r2SCAN+rVV10 run on Mo3VS4Te4 (space group Imm2), neutral Mo vacancy (4-fold site), 24-atom cell finished: average outward breathing displacement of the defect's nearest neighbours = -0.064 Å, largest displacement of a host atom = 0.713 Å
DFT (r2SCAN) run on Mg3ZrIr4 (space group Im-3m), Ir_Zr^{0} defect, 32-atom cell finished: average outward breathing displacement of the defect's nearest neighbours = -0.038 Å, largest displacement of a host atom = 0.038 Å